{"compound": "hafnium manganese iron silicide HfMn₃Fe₃Si₆", "space_group": "P2", "method": "DFT (PBEsol)", "remark": "not the ground state", "net magnetization [μB per atom]": 0.6}